DFT results

compound & space group & functional & remark & electron effective mass [mₑ] \\
\hline
GaAl2As3 & I-4m2, No. 119 & DFT (r2SCAN) & doubtful & 0.14 \\
In2YAlN4 & I-42m, No. 121 & vdW-DF-cx & - & 0.19 \\